{"compound": "Ga1 N1", "system": "Li_Ga–P_N center, charge state -2", "method": "DFT (r2SCAN)", "Bader charge of N (mean over 3 atoms 2.4 Å from the defect's centre) [e]": -1.65, "Bader charge of Ga (mean over 3 atoms 2.9 Å from the defect's centre) [e]": 1.38, "Bader charge of Ga (mean over 5 atoms 3.2 Å from the defect's centre) [e]": 1.61, "Bader charge of Ga (mean over 3 atoms 3.7 Å from the defect's centre) [e]": 1.60, "Bader charge of N (one atom 3.8 Å from the defect's centre) [e]": -1.63}
{"compound": "monoclinic HfO2", "space_group": "P21/c", "system": "Ba on Hf's site next to N on O's site, charge +3, on the O site with 3 Hf at 2.04 to 2.14 Å, atom: N with 2 O at 1.26 to 1.29 Å, 2 Hf at 2.24 to 2.91 Å and 1 Ba at 2.82 Å, part of the defect", "method": "DFT (r2SCAN)", "Bader charge of N (ground state) [e]": 0.53}